Calculated properties

Crystal  Symmetry  Case  Method  Remark  Conduction-band effective mass [m₀]  expt.
TaScBa2O6  No. 25  -3% uniaxial strain along [100]  r2SCAN  doubtful  0.90  -
CsO3Cl  No. 62  +3.6% biaxial strain in the (001) plane, other dimensions held  r2SCAN  -  2.16  -
Sn2S3Se  No. 8  -  PBE+D3(BJ)  doubtful  0.33  -
Ti2BiNaO6  No. 123  -  r²SCAN+rVV10  -  0.73  -
Rb5AuSe3  P-62m  on the lattice of Rb5AgSe3  revPBE+D3(BJ)  -  0.29  -
KLaHf2Se6  P4/mmm  -  BLYP  doubtful: the gap is so narrow that the bands may be inverted  0.24  -
ScInCs2H6  No. 225  -  r2SCAN  doubtful  0.85  -
SnSi3O8  No. 12  +1% biaxial strain in the (100) plane  r2SCAN  -  0.38  -
Al4Se3S  P3m1  -  r²SCAN+D3(BJ)  -  0.55  -
SnSi5C6  No. 156  +2.4% uniaxial strain along [0001]  PBE  -  0.45  -
ZnHgPI  No. 25  +2% biaxial strain in the (001) plane  PBEsol  -  0.15  -
KLiTa2O6  C2  +2% biaxial strain in the (010) plane, other dimensions held  PBEsol  -  2.15  -
10H-SiC  No. 156  +2% uniaxial strain along [0001], other dimensions held  PBEsol  -  0.49  unstrained SiC (α, P63mc): electron mass = 0.6 m_e (averaged effective mass)
MoW3Se6Te2  No. 156  +0.75% biaxial strain in the (0001) plane  LDA  -  0.55  -
Sn3GeSSe7  -  two-dimensional crystal, +2% biaxial strain in its plane  PBEsol  doubtful  0.36  -
Ga2Sc2YN5  No. 44  -0.8% uniaxial strain along [001]  LDA  -  0.29  -
TiO2-II  Pbcn  +2% biaxial strain in the (100) plane, other dimensions held  GFN1-xTB (tight binding)  doubtful  4.43  unstrained TiO2 (anatase, I41/amd): electron mass = 1 m_e (smallest effective mass, slightly oxygen-deficient)
Ge3N4  No. 220  -  PBE  -  0.22  -
AlInSc2O6  No. 187  -  SCAN  -  0.59  -
Ba2PbZr3O9  P4/mmm  at 5 GPa  BLYP  -  0.59  -
wurtzite AlN  P63mc  +1% uniaxial strain along [0001]  PBEsol+D3(BJ)  -  0.30  -
AlFeN2O8  No. 5  -  SCAN  doubtful  5.09  -
ZrSi5N8  No. 82  -  GFN1-xTB (tight binding)  -  4.13  -
ZnCdGaAl3O8  R3m  +1.5% biaxial strain in the (0001) plane, other dimensions held  LDA  -  0.29  -